Calculated properties

formula  theory  remark  result
TiSe on a GaN(0001) substrate  r2SCAN with HSE06 band edges  this method failed its lab check  electron barrier 0.19 eV; hole barrier 2.96 eV
crystalline Tc3Nb on amorphous HfO2 with 2 O/nm² between them  DFT-r2SCAN  a learned potential made the glass  work function of the parted electrode 4.762 eV; unrelaxed work of separation 2.971 J/m²
W(111)–single-layer α-In2Se3 (octahedral In down) interface  r2SCAN+rVV10  the sheet didn't stay whole  unrelaxed work of separation 4.136 J/m²; spacing 1.676 Å; work function of the contact 4.260 eV; change of vacuum level on adding the sheet -0.172 eV
F-43m ZnSe(100)/F-43m GaP(100), coincidence cell 2  r2SCAN+rVV10 with HSE06 band edges  -  valence offset (film less substrate) -0.13 eV
HfOs on an AlGaN2(000-1) substrate  DFT-r2SCAN  -  interface energy 1.52 J/m²
Pm-3m MgAg(100)/F-43m InAs(110) stack  r2SCAN+rVV10 with HSE06 band edges  this method failed a lab check: a barrier's change between two metals on one substrate  electron barrier -0.28 eV; hole barrier 0.57 eV
Pb(001) in contact with YF3(001)  r2SCAN+rVV10 with HSE06 band edges  -  electron barrier 4.33 eV
P2_13 RuSi(100)/Pa-3 MgSe2(100) stack  r2SCAN+rVV10  -  work of separation 1.57 J/m²; shortest distance across 2.40 Å; interface dipole 0.06 eV